Simulation summary

formula; space group; case; functional; Pt vacancy formation energy with RPA correction [eV]
AlPt5Si; P4/mmm, No. 123; neutral V_Pt center; r2SCAN with the RPA's correction; 1.17